* TaRu16Si15 in P4/mmm: r²SCAN bulk modulus K 278 GPa
* ordered Mg₀.₅Cd₀.₅Se in I-42d, tetragonal: r2SCAN+rVV10 net magnetic moment μ 0.00 μB per atom
* Sc6CoSb2 in P-62m: GGA-PBEsol volume per atom 21.0 Å3/atom
* CuSiO₃ in C2/c, monoclinic: r2SCAN+U calculated density 4.50 g/cc, energy above the lowest-energy combination of other phases 83 meV/atom